| Compound | Case | Method | Remark | Result |
|---|---|---|---|---|
| O at the [0001]-tilt Σ7 (21-30) symmetric grain boundary in hcp Ru | areal solute density 1.64 atoms/nm² | r²SCAN | this method missed its lab check | minimum segregation energy over all sites, relative to the most stable bulk Ru site (negative if bound) -2.05 eV |
| sinoite (disilicon dinitride oxide) | hydrogen-hydrogen pair (H_i–H_i), charge 0, Cs symmetry, local vibrational mode: the only one, mainly a stretch of H-H | r²SCAN | - | harmonic isotopic wavenumber shift for H → D substitution at both H sites of the defect -1312.6 cm-1; ν(H)/ν(D) (harmonic, H → D at both defect H atoms) 1.414 |
| β-Si3N4(0001) (Cl: 6.0 nm⁻², NH: 6.0 nm⁻²) | etch step (*N)2(*NH)SiCl + HF(g) + HF(g) → (*N)2(*NH)SiF + HCl(g) + HF(g) (HF replacing Cl, with a second HF as the proton's relay), periodic slab with a lateral area of 1.50 nm² | r2SCAN+rVV10 | one edge is a state of the slab's back | slab HOMO energy vs. vacuum before the reaction step -6.42 eV; LUMO level of the slab before the etch step (E_vac = 0) -1.85 eV; position of the slab's highest occupied electronic level after the step and loss of any gaseous product (vacuum level set to zero) -6.41 eV |
| amorphous In-Ga-Zn oxide (In:Ga:Zn = 4:1:1) | In atom (bonded to 5 O and 2 H; to 6 O without the defect; 2.17 Å from the defect) at an O vacancy holding two H (charge 0; as two H on metals; the missing O was bonded to 3 In and 1 Ga; nearest metals In at 2.2 Å, In at 2.2 Å, In at 2.2 Å, Ga at 2.3 Å and In at 3.1 Å) | LAK on r2SCAN geometries | such values missed their lab check, which had only other elements; a learned potential made the glass | ¹¹⁵In quadrupole coupling C_Q (eQV_zz/h) 129 MHz |
| a-In-Zn-O (cation ratio In:Zn = 1:3) | In atom (neighbours O at 2.07, 2.10, 2.21, 2.21 and 2.27 Å; nearest metal Zn at 3.37 Å; 4.42 Å from the defect) at an O vacancy (charge +1; the missing O was bonded to 2 In and 2 Zn; nearest metals In at 1.8 Å, In at 2.3 Å, Zn at 2.5 Å, Zn at 2.9 Å and Zn at 2.9 Å) | r²SCAN | not checked against measurements; a learned potential made the glass; it may ionize in a larger cell; this method's Ga and In couplings were 30 to 70% too small in two measured radicals; the isotropic part lacks core polarization; this form is never the stable one in HSE06 | isotropic hyperfine parameter a for In-115 81.4 MHz; ¹¹⁵In A-tensor principal value (smallest by absolute value) 80.8 MHz; ¹¹⁵In hyperfine interaction along the principal axis of second-strongest coupling 81.2 MHz; largest-magnitude principal value of the ¹¹⁵In hyperfine tensor 82.2 MHz |
| hydroxylated monoclinic HfO2 (-111) facet with 2.3 terminal OH and 2.3 μ-OH groups per nm² | C atom (in C13H17Hf; bonded to 3 H and C; one of 2 alike) of the adsorbed product of the step O-H* + Hf(MeCp)2Me(OMe) → O-Hf(MeCp)2Me* + MeOH, adsorbed at a surface density of 0.76 × 10¹⁴ per cm² | r2SCAN on r2SCAN+rVV10 geometries | the product may have lower forms | ground-state Bader charge of C -0.05 e; net Bader charge of the core-ionized carbon atom, core-hole charge included -1.13 e; adsorbate Bader electron gain in the core-hole state (overstates charge transfer) 0.11; range (max − min) of C 1s shifts over like atoms in the initial-state approximation 0.33 eV |
| diamond cubic silicon | interstitial titanium, charge state +1, 3 unpaired electrons, free-carrier scattering neglected, defect concentration 1 × 10²⁰ cm⁻³, T = 300 K, RTA | r2SCAN + T-matrix and Boltzmann transport | this method missed its lab check on dopants that give free carriers; leaves out scattering by the defect's spin or reorientation | 50% accumulation frequency of the lattice thermal conductivity 1.7 THz; cutoff phonon mean free path for 50% accumulation of κ_lat 1100 nm |
| oxygen-deficient tetragonal ZrO2 (P42/nmc), 1.56% of O sites vacant with no charge compensation | Zr32O63 supercell, zero stress | HSE06 on r2SCAN+rVV10 geometries | not checked against measurements | calculated band gap (counting any defect levels) 2.24 eV |